Q: What does DFT-HSE06 give for orthorhombic Cd₃HgSeTe₃ (Pmm2)?
A: The theoretical minimum direct energy gap is 0.967 eV.

Q: What does DFT (LDA) give for rhombohedral Sr₂PdSe (R3̄m)?
A: The theoretical minimum direct energy gap is 0.671 eV.